Simulation summary

- monoclinic K3Bi2 in C2/c: PBE computed electronic band gap 0.00 eV
- orthorhombic HfTiN in Pmn21, under biaxial strain of +1.2% in the (010) plane: PBEsol average volume per atom 13.7 Å³ per atom
- rhombohedral MoSeTe in R3m, ε_biax = +2.4% in the (0001) plane, all other strains zero: PBE+D3(BJ) (remark: without LO-TO splitting) highest Γ-point phonon frequency 311 cm^-1
- SnZrO3 in R3m: PBEsol average volume per atom 14.5 Å³ per atom
- cubic silica (SiO2) in Fd-3m, at 1.5 gigapascals: PBE lattice constant a 7.439 Å, crystallographic density Dx 1.939 g/cc, average nearest-neighbour interatomic distance 1.611 Å, shortest interatomic distance involving Si 1.611 Å [experimental value: SiO2 (high cristobalite, Fd-3m) at ambient pressure: a = 7.12 Å (high-temperature form); SiO2 (β-cristobalite, Fd-3m) at ambient pressure: density 2.2 g/cm³ (high-temperature form)]
- cubic copper (Cu) in Fm-3m: MACE-MPA-0 (machine-learned potential) compression modulus 131 GPa [experimental value: bulk modulus 140 GPa (cold-drawn)]
- rhombohedral Li2TaNbS6 in R3, under biaxial strain of +2% in the (0001) plane: PBE harmonic average of the effective mass of holes over crystal directions 0.813 m0, energy relative to the unstrained structure 4.237 meV atom⁻¹, half-trace of the in-plane stress tensor (compression negative) 1.793 GPa
- monoclinic InGaScAlO6 in Cm, under uniaxial strain of -1.5% in the [010] direction: LDA computed minimum direct band gap 2.519 eV